{"compound": "hydroxylated (1̄11) surface of monoclinic HfO₂ with 2.3 terminal and 2.3 bridging OH groups per nm²", "system": "C atom (in C9H17HfN2O3; bonded to 3 H and N; one of 3 alike) of the adsorbed product of the step O-Hf(C5H5)(NMe2)2* + O3 → O-Hf(C5H5)(NMe2)(NMeCH2-OOOH)* (earlier: HfCp(NMe2)3 binds at O-H and loses NMe2 as HNMe2), adsorbed at a surface density of 0.76 × 10¹⁴ per cm²", "method": "PBEsol ΔSCF on r2SCAN+rVV10 geometries", "remark": "not checked against measurements; the product may have lower forms", "BE(C 1s) − BE(C 1s of C bound to 3 H and one N in gas-phase HfCp(NMe2)3) [eV]": -0.55}
{"compound": "O-precovered Ru(0001) (0.25 ML, hcp sites, 2×2)", "system": "C atom (bonded to H, 2 C and Ru; one of 5 alike) of intact adsorbed RuCpEt(CO)2, adsorbed at a surface density of 0.99 × 10¹⁴ per cm²", "method": "r2SCAN ΔSCF on r2SCAN+rVV10 geometries", "remark": "not checked against measurements; at best metastable, as a reacted form is lower", "core-level C 1s binding-energy shift (relative to C bonded to H, 2 C and Ru in gaseous RuCpEt(CO)2, after adding the adsorbate-free surface's work function) [eV]": -0.75, "initial-state part of the C 1s shift (relative to C bonded to H, 2 C and Ru in gaseous RuCpEt(CO)2, after adding the adsorbate-free surface's work function) [eV]": 1.15, "final-state (screening) part of the C 1s shift (relative to C bonded to H, 2 C and Ru in gaseous RuCpEt(CO)2, after adding the adsorbate-free surface's work function) [eV]": -1.90}
{"compound": "bare RuAl(110)", "system": "C atom (in CH3In; bonded to 3 H and In) of reacted InMe3 (split into CH3In (on Al and Ru) and 2 × CH3 (on Al and Ru)), coverage 1.00 per nm²", "method": "PBEsol ΔSCF on r2SCAN+rVV10 geometries", "remark": "not checked against measurements; other products may be lower; a charge-transfer final state, so the main line may lie higher", "chemical shift ΔEb of the C 1s core level, vacuum-referenced by adding the adsorbate-free surface's work function, relative to C bound to 3 H and In in an isolated In(CH3)3 molecule [eV]": -0.83}
{"compound": "4H-SiC with a nitrided SiO₂ dielectric on its polar faces", "system": "C atom (bonded to 4 Si at 1.87 to 1.94 Å; 1.4 Å into the 4H-SiC from the interface at the Si face (0001) of 4H-SiC) in a stack", "method": "r2SCAN ΔSCF on HSE06 geometries", "remark": "atoms' shifts narrowly missed their lab check; one small model of the interface", "C 1s CLS vs. mean BE inside 4H-SiC [eV]": 0.05}